## the gas-phase reaction AlCl2(NEtMe) → AlCl(NEtMe) + Cl
PBE0-D3(BJ) results
interatomic distance from aluminum to the chlorine atom of the leaving ligand in the reactant: 2.085 angstrom
total Wiberg-Mayer bond order to the dissociating ligand: 0.94
relaxed force constant of the cleaved bond, before cleavage: 265 N/m
net Bader charge on the leaving group in the reactant: -0.82 e
electronic dissociation energy to frozen fragments: 491 kJ mol⁻¹

## the gas-phase reaction AlCl2(OSiH3) → AlCl(OSiH3) + Cl
PBE0-D3(BJ) results
interatomic distance from aluminum to the chlorine atom of the leaving ligand in the reactant: 2.073 angstrom
total Wiberg-Mayer bond order to the dissociating ligand: 0.96
relaxed force constant of the cleaved bond, before cleavage: 277 N/m
net Bader charge on the leaving group in the reactant: -0.81 e
electronic dissociation energy to frozen fragments: 482 kJ mol⁻¹

## gas-phase reaction AlCl2(Me-amd) → AlCl(Me-amd) + Cl, Me-amd: N,N'-dimethylacetamidinato
PBE0-D3(BJ) results
interatomic distance from aluminum to the chlorine atom of the leaving ligand in the reactant: 2.108 angstrom
total Wiberg-Mayer bond order to the dissociating ligand: 0.89
relaxed force constant of the cleaved bond, before cleavage: 237 N/m
net Bader charge on the leaving group in the reactant: -0.84 e
electronic dissociation energy to frozen fragments: 516 kJ mol⁻¹